- a-CaMgSi2O6, one triplet O2 molecule, single-cell bottleneck, center-to-nearest-atom distance 1.91 Å in the pristine glass, closest approach 2.16 Å between O and Mg: r2SCAN on r2SCAN+rVV10 geometries (remark: not checked against measurements; a learned potential made the glass; bonds of the glass change; the search can miss sites where the gas takes an electron or reacts; what the saddle joins is unconfirmed; one of the path's saddles is unconfirmed, so the barrier may be too low; the top is approximate, as no saddle converged) barrier to permeation (highest point of the easiest path through the glass, relative to the free gas) 1.78 eV, barrier to diffusion (highest point of the easiest path through the glass, relative to the lowest site) 1.58 eV
- amorphous In-Ga-Zn oxide (In:Ga:Zn = 4:1:1), In atom (bonded to 6 O at 2.11 to 2.32 Å), defect-free, quenched sample 7: HSE06 on r2SCAN geometries (remark: such values missed their lab check, which had only other elements; a learned potential made the glass) quadrupole coupling C_Q of ¹¹⁵In 147 MHz